Calculated properties

With r2SCAN, we obtain for TmSbO₄ (No. 2) a lattice thermal conductivity in its best direction at 300 K by the Boltzmann equation in r2SCAN of 5.44 W/(m K).

Calculations on NaAgGa₂O₄ (No. 82) with HSE06 yield a computed least direct gap of 2.87 eV, a density of 5.17 g/cm³ and an energy above competing phases of 26 meV/atom.

With Meep, on r²SCAN+U with the gap of HSE06, we obtain for NaFeO₂ (No. 194) a wire-grid extinction ratio at 248 nm of 16.3 dB and a wire-grid transmittance at 248 nm of 58 %.

Calculations on CaV₃O₅ (No. 63) with r2SCAN yield a volume of 10.4 Å³ per atom.

Calculations on Bi4Se3S3 (Pmc21) with r²SCAN+rVV10 yield a density of 7.30 g/cm³, an energy above competing phases of 11 meV/atom and a cohesive energy of 3.19 eV/atom.

Calculations on CoFe₃(PO₄)₄ (No. 6) with r²SCAN+U yield a bulk modulus of 61 GPa.

With r²SCAN+U, we obtain for Cu₂ZnMn₃O₈ (No. 212) (remark: without scattering by spins) a lattice thermal conductivity along a at 300 K by the Boltzmann equation in r2SCAN+U of 5.45 W/(m K), a lattice thermal conductivity along b at 300 K by the Boltzmann equation in r2SCAN+U of 5.45 W/(m K), a lattice thermal conductivity along c at 300 K by the Boltzmann equation in r2SCAN+U of 5.45 W/(m K), a lattice thermal conductivity in its best direction at 300 K by the Boltzmann equation in r2SCAN+U of 5.45 W/(m K) and a mean lattice thermal conductivity with one isotope of each element at 300 K by the Boltzmann equation in r2SCAN+U of 5.48 W/(m K).

With r2SCAN, we obtain for Nb₆GeC₃ (No. 11) a shear modulus of 98 GPa and a Young's modulus of 257 GPa.

Calculations on ZnIn₂GeN₄ (No. 31) with HSE06 yield a computed least direct gap of 1.71 eV.

Calculations on cubic BAs (F-43m) with G0W0 from r²SCAN (with r²SCAN's spin-orbit coupling added) yield a computed least direct gap by G0W0 with spin-orbit coupling of 4.10 eV and a computed excess of the least direct gap over the band gap by G0W0 with spin-orbit coupling of 2.11 eV.

Calculations on SrZn2O3 (Pmn21) with r2SCAN yield a density of 5.35 g/cm³, an energy above competing phases of 77 meV/atom and a cohesive energy of 4.23 eV/atom.

Calculations on Zn₂PbSiP₄ (No. 82) with r2SCAN yield a volume of 21.3 Å³ per atom.

Calculations on MgZn4Te5 (I-4m2) with r²SCAN+rVV10 yield an energy of formation of -0.62 eV per atom.

With r2SCAN, we obtain for CuIn3P2Te2 (P-4m2) an electronic permittivity by r2SCAN of 11.34.

With r²SCAN+rVV10, we obtain for ZnAl₂GeN₄ (No. 121) a density of 4.76 g/cm³, an energy above competing phases of 9 meV/atom and a cohesive energy of 5.07 eV/atom.

With r²SCAN+rVV10, we obtain for ZnGa₂GeN₄ (No. 31) a net moment of 0.00 μB per atom.

Calculations on Sc₆TeSe₅ (No. 12) with r2SCAN yield a volume of 21.2 Å³ per atom.

With a fit to the RPA's screening (on r²SCAN's bands), we obtain for thorite (ThSiO₄) an inverse range of the screening of 1.40 Å⁻¹.

With HSE06+D3, we obtain for chalcopyrite AgGaTe₂ a computed least direct gap of 1.39 eV, a computed band gap with spin-orbit coupling of 1.17 eV, a density of 6.15 g/cm³ and an energy above competing phases of -19 meV/atom. Measurements on AgGaTe2 (I-42d) find a band gap of 1.32 eV (chalcopyrite, 298 K, direct) and a density of 6.05 g/cm³ (chalcopyrite, X-ray).

With r²SCAN+rVV10, we obtain for Ba₄GaSn₃ (No. 25) a plasma frequency along a of 2.18 eV, a plasma frequency along b of 2.11 eV, a plasma frequency along c of 0.40 eV and a highest plasma frequency of any direction of 2.18 eV.

With Boltzmann equation in the hybrid HSE06, we obtain for Y₂O₂Se (No. 164) (temperature: 300) a mean lattice thermal conductivity at 300 K by the Boltzmann equation in HSE06 of 14.12 W/(m K), a lattice thermal conductivity in its worst direction at 300 K by the Boltzmann equation in HSE06 of 12.86 W/(m K), a ratio of the best direction's lattice thermal conductivity to the worst's at 300 K by the Boltzmann equation in HSE06 of 1.15, a mean width of the phonons, as a share of their frequency, at 300 K by the Boltzmann equation in HSE06 of 1.22 % and a share of the lattice thermal conductivity that is tunnelling between modes at 300 K by the Boltzmann equation in HSE06 of 0.95 %.

With strained cells' levels (r²SCAN, without spin-orbit coupling), we obtain for In₅P₃S₃ (No. 25) an electrons' deformation potential of 2.8 eV.

With r²SCAN, from the Fermi surface, we obtain for LiMg₂Ag₂ (No. 63) a mean plasma frequency of 7.19 eV.

Calculations on LuTiO₃ (No. 62) with r²SCAN+U yield a computed least direct gap of 1.36 eV and a computed band gap with spin-orbit coupling of 1.27 eV.

Calculations on Sc2SbTe (P63/mmc) with r²SCAN+rVV10, harmonic yield a lowest phonon among the waves that double the cell (negative if imaginary) by r2SCAN of 40 cm⁻¹, a highest phonon at Γ without the LO shift by r2SCAN of 233 cm⁻¹, a lowest optical phonon at Γ (negative if imaginary) by r2SCAN of 75 cm⁻¹, a mean phonon frequency by r2SCAN of 151 cm⁻¹, a zero-point energy by r2SCAN of 28.1 meV per atom and a ratio of the lowest phonon gap's upper edge to its lower (1 if there is no gap) by r2SCAN of 1.21.

Calculations on Ca₃SnH₂ (No. 63) with HSE06 with spin-orbit coupling, on the junction's k-mesh yield a computed band gap of the junction's crystal, with spin-orbit coupling of 0.51 eV.

Calculations on Cd₃BeS₄ (No. 121) with HSE06 yield a lattice thermal conductivity along a at 300 K by the Boltzmann equation in HSE06 of 7.66 W/(m K), a lattice thermal conductivity along b at 300 K by the Boltzmann equation in HSE06 of 7.66 W/(m K), a lattice thermal conductivity along c at 300 K by the Boltzmann equation in HSE06 of 6.99 W/(m K), a free path beyond which half of the heat is carried at 300 K by the Boltzmann equation in HSE06 of 171.0 nm, a mean lattice thermal conductivity with one isotope of each element at 300 K by the Boltzmann equation in HSE06 of 7.68 W/(m K) and a share of the heat-carrying phonons' scattering that is by four-phonon collisions at 300 K by the Boltzmann equation in HSE06 of 12.2 %.

Calculations on Mg₃NiO₄ (No. 221) (temperature: 300) with HSE06 yield a share of the heat-carrying phonons' scattering that is by four-phonon collisions at 300 K by the Boltzmann equation in HSE06 of 5.8 % and a free path beyond which half of the heat is carried at 300 K by the Boltzmann equation in HSE06 of 198.7 nm.

With HSE06, we obtain for MgPtAu₂O₄ (No. 10) a volume of 12.8 Å³ per atom.

Calculations on Fe₂O(BO₃) (No. 14) with r²SCAN+U yield a largest atomic moment of 3.95 μB, a magnetisation of 0.00 T and a lead of parallel spins over the best other order of -45 meV per magnetic atom.

Calculations on BaZn(BO₃)F (No. 174) with r²SCAN+rVV10 yield a bulk modulus of 97 GPa.

Calculations on HfCu₂ (No. 139) (spin-orbit: if heavy) with Ziman's formula (on r²SCAN's electron-phonon coupling, with PBEsol's spin-orbit correction) yield a rise of the phonon-limited resistivity with temperature at 300 K in r2SCAN, with any correction for spin-orbit coupling of 0.350 % per K.